ωB97X-D3(BJ) run on gaseous MoCl5(py)⁺, singlet, cation of: pentachloro(pyridine)molybdenum finished: Hirshfeld charge on Mo = 0.77 e, lowest net atomic charge on Cl from Hirshfeld population analysis = -0.03 e, most positive stockholder (Hirshfeld) charge of any Cl atom = 0.04 e, Hirshfeld charge of the py ligand = 0.32 e